| formula | case | theory | result |
|---|---|---|---|
| gaseous Ni(C2H4)⁺ | doublet, cation of: (ethylene)nickel | ωB97X-D3(BJ) | distance between the central Ni atom and a coordinating C atom 2.108 Å |
| gaseous Ni(CO)3(thf) | name: tricarbonyl(tetrahydrofuran)nickel | ωB97X-D3(BJ) | distance between the central Ni atom and a coordinating C atom 1.810 Å; distance between the central Ni atom and a coordinating O atom 2.173 Å; smallest angle between two Ni–C bonds at the same Ni atom 113 deg; maximum bond angle θ(C-Ni-C) 114 deg; smallest angle subtended at nickel by its carbon and oxygen neighbours 104 deg; widest angle at nickel between Ni–C and Ni–O bonds 105 deg |
| gaseous Ni(CO)(PH3)⁺ | doublet, cation of: carbonyl(phosphine)nickel | ωB97X-D3(BJ) | d(Ni–C) 1.920 Å; d(Ni–P) 2.287 Å; angle C-Ni-P 180 deg |
| the gas-phase protolysis Ni(CH2CHCH2)Cp + CH3OH → Ni(CH2CHCH2)(CH3O) + CpH | - | ωB97X-D3(BJ) | r(Ni–C) of the reacting bond in the first reactant 2.08 Å; Mayer bond index for the Ni-C bond that reacts in the first reactant 1.74; Ni Hirshfeld charge (first reactant) 0.10 e; separation between the H and O atoms of the second reactant's reacting bond 0.96 Å; H–O Mayer bond order in the second reactant (reacting bond) 0.98 |
| the product complex of the gas-phase ligand exchange Ni(CH2CHCH2)2 + Si2H6 → NiH(CH2CHCH2) + CH2CHCH2SiH2SiH3 | singlet | ωB97X-D3(BJ) | distance between the Ni and C atoms whose bond is broken in the reaction 3.52 Å; MBO of the Ni–C bond that breaks in the reaction 0.00; distance between the Si and H atoms whose bond is broken in the reaction 1.73 Å; MBO of the Si–H bond that breaks in the reaction 0.40; distance between the Ni and H atoms that become bonded in the reaction 1.49 Å; Mayer bond order (MBO) of the Ni–H bond created during the reaction 0.50 |
| intermediate of the gas-phase ligand exchange Ni(CH2CHCH2)Cp + Al(CH3)3 → Ni(CH2CHCH2)(CH3) + Al(CH3)2Cp | singlet spin state, old bonds retained alongside the new | ωB97X-D3(BJ) | distance between the Ni and C atoms whose bond is broken in the reaction 2.21 Å; MBO of the Ni–C bond that breaks in the reaction 0.82; distance between the Al and C atoms whose bond is broken in the reaction 2.13 Å; MBO of the Al–C bond that breaks in the reaction 0.53; distance between the Ni and C atoms that become bonded in the reaction 2.03 Å; Mayer bond order (MBO) of the Ni–C bond created during the reaction 0.68 |
| pre-reaction complex of the gas-phase silylation Ni(CH₂CHCH₂)₂ + Si₂H₆ → Ni(CH₂CHCH₂)(SiH₃) + SiH₃CH₂CHCH₂ | multiplicity: singlet | ωB97X-D3(BJ) | distance between the Ni and C atoms whose bond is broken in the reaction 2.01 Å; MBO of the Ni–C bond that breaks in the reaction 1.65; length of the silicon–silicon bond that breaks during the reaction 2.85 Å; bond order (Mayer) of the cleaving Si–Si bond 0.24; distance between the Ni and Si atoms that become bonded in the reaction 2.23 Å; Mayer bond order (MBO) of the Ni–Si bond created during the reaction 0.68 |
| the transition state of the gas-phase protolysis Ni(CH2CHCH2)2 + HCOOH → Ni(CH2CHCH2)(HCOO) + CH3CHCH2 | singlet path | ωB97X-D3(BJ) | Ni···C separation in the bond undergoing cleavage 1.95 Å; Mayer bond order (MBO) of the Ni–C bond being broken 1.58; H···O separation in the bond undergoing cleavage 1.34 Å; Mayer bond order (MBO) of the H–O bond being broken 0.36; length of the forming Ni–O bond 2.11 Å; Ni–O Mayer bond order (forming bond) 0.36 |
| gaseous Ni(CO)3(NMe3)⁺ | doublet, cation of: tricarbonyl(trimethylamine)nickel | ωB97X-D3(BJ) | distance between the central Ni atom and a coordinating C atom 1.959 Å; d(Ni–N) 2.053 Å; smallest angle between two Ni–C bonds at the same Ni atom 101 deg; maximum bond angle θ(C-Ni-C) 119 deg; smallest angle subtended at nickel by its carbon and nitrogen neighbours 100 deg; widest angle at nickel between Ni–C and Ni–N bonds 139 deg |
| gaseous Ni(CO)(PMe3)⁺ | doublet, cation of: carbonyl(trimethylphosphine)nickel | ωB97X-D3(BJ) | distance between the central Ni atom and a coordinating C atom 1.922 Å; d(Ni–P) 2.270 Å; angle C-Ni-P 180 deg |